1. RbBe2P3O10 (C2/c, monoclinic), F_O, Wyck. 8f, x/a = 0.17, y/b = 0.07, z/c = 0.86: r2SCAN with HSE06 band edges ZPL position for hole capture by a center of charge -1 4.10 eV, structural relaxation energy after a defect of charge -1 captures a hole 2.56 eV, luminescence peak if a centre of charge -1 captures a hole radiatively 1.54 eV, emission linewidth at 300 K for hole capture by the -1 charge state 1.00 eV
2. CaxMg1−xO (x = 0.108) (Fm-3m, cubic), random-alloy phase: HSE calculated electronic band gap 6.3 eV
3. BaGaAlTe4 (P4/nbm, tetragonal), (100) surface, terminated by 2 Te, with BaGaAl beneath: r2SCAN+rVV10 surface energy γ 0.3 J/m²
4. YAgTe2 (P-421m), Zr on Y's site: r2SCAN+rVV10 with HSE06 band edges emission linewidth at 300 K for hole capture by the 0 charge state 0.22 eV
5. LiTaO2 (P63/mmc, hexagonal), (10-10) surface, terminated by Ta (out of TaO2), with 2 O (out of TaO2) and 2 Li beneath: r²SCAN Δz of surface Ta (positive away from the slab center) -0.08 Å
6. Ca2ZrO4 (Pbam, orthorhombic), Cl_O, on the 4g position, fractional coordinates 0.23, 0.04, 0: r2SCAN with HSE06 band edges (remark: further charges may be stable) ZPL position for hole capture by a center of charge 0 4.74 eV, structural relaxation energy after a defect of charge 0 captures a hole 1.02 eV, mean phonon energy Eph for capture of a hole by the 0 charge state 65 meV, lower limit of the Huang-Rhys parameter for hole capture at q = 0 15.8, classical hole capture barrier (q = 0) 3.37 eV, luminescence peak if a centre of charge 0 captures a hole radiatively 3.71 eV
7. ZnS, helium hopping between interstitial positions, zinc-blende, q = 0: HSE (remark: this method missed its lab check) Em (3D) 0.69 eV
8. CeY3S6 (P21/m, monoclinic), (30-1) surface, S-terminated, with 2 S beneath: r²SCAN local magnetic moment of the topmost Ce atoms 0.98 μ_B
9. diamond (C), O_C–S_C: HSE association energy ((O_C-S_C)•• formed from O_C× + S_C••, positive means attraction) 2.81 eV, association energy ((O_C-S_C)• formed from O_C× + S_C•, positive means attraction) 3.99 eV
10. Ba2LaBiO6 (C2/m, monoclinic), Vac_Ba: r2SCAN with HSE06 band edges no. of unpaired electrons for defect charge +4 0.00, no. of unpaired electrons for defect charge +2 0.00, no. of unpaired electrons for defect charge +1 1, no. of unpaired electrons for defect charge 0 0.00, no. of unpaired electrons for defect charge -2 0.00
11. AlCr5Se8 (F-43m), (111) surface, ending in half a plane of Cr over Cr and 4 Se, from the bulk band edges: r²SCAN ionization potential 5.0 eV
12. antipolar orthorhombic HfO2: r²SCAN distance between the nearest hafnium and oxygen atoms 2.04 Å
13. Bi2W2O9 (Pbcn, orthorhombic), N_O, Wyckoff position 8d at (0.09, 0.47, 0.99): r2SCAN with HSE06 band edges E_ZPL (electron capture, initial charge 0) 2.38 eV, reorganisation energy λ for electron capture by a centre of charge 0 0.88 eV, average vibrational quantum for electron capture by a centre of charge 0 72 meV, HR factor S, lower limit (e⁻ capture, charge state 0) 12.2, classical barrier height Eb for radiationless electron capture at defect charge 0 0.64 eV, peak photon energy emitted if electron capture by the 0 charge state is radiative 1.50 eV
14. Sc4TaRh5 (P4/mmm, tetragonal), Vac_Ta×, under tantalum-rich conditions: r²SCAN formation energy E_f 0.9 eV
15. BaMoO4 (P21/m, monoclinic), H_i, in the growth regime where the defect forms most readily: r2SCAN with HSE06 band edges (remark: further charges may be stable) formation energy with the Fermi level at midgap 0.72 eV
16. LaMn4Al8 (I4/mmm), (101) surface, ending in LaMn2Al2 over Al: r²SCAN work function Φ 3.5 eV
17. CuScOSe (P4/nmm, tetragonal), (101) surface, Sc-terminated, with CuO beneath, from the bulk band edges: HSE ionization potential 4.2 eV
18. NiAs-type NiTe: r²SCAN calculated band gap including spin-orbit coupling 0.00 eV
19. zinc-blende GaAs (F-43m), O on As's site next to Si on Ga's site: r²SCAN lowest energy found at a separation of 4.7 Å relative to the nearest-neighbor pair (charge state +2) 0.28 eV
20. SnVO4 (Cmmm, orthorhombic), (100) surface, O-terminated, with SnVO2 beneath, from the bulk band edges: HSE EA 6.0 eV
21. Ag2In2Te3S (C2, monoclinic), (20-1) surface, Ag-terminated, with S beneath and, on the other side, Te-terminated, with In beneath: r2SCAN+rVV10 surface energy γ̄ (mean of top and bottom surfaces) 0.44 J/m², average isotropic surface stress (positive = tensile) 0.0 N/m
22. Ag3SeF8 (C222, orthorhombic), (001) surface, terminated by half a layer of AgF2, with Ag beneath: r²SCAN work function Φ 6.7 eV
23. 4H-SiC, Ga_Si–Ti_Si: HSE net spin magnetic moment ms at defect charge 0 1 μ_B, net spin magnetic moment ms at defect charge -1 0 μ_B
24. LaSc5Zn4 (P4/mmm, tetragonal), Vac_La×, under lanthanum-rich conditions: r²SCAN formation energy E_f 1.6 eV